Computed values

When Li₄BaP₂ in No. 166 is calculated with TASK, the mean electron effective mass is 0.47 m_e. We ran PBEsol on GdGeO in No. 12 and found that its mean electron effective mass is 1.09 m_e.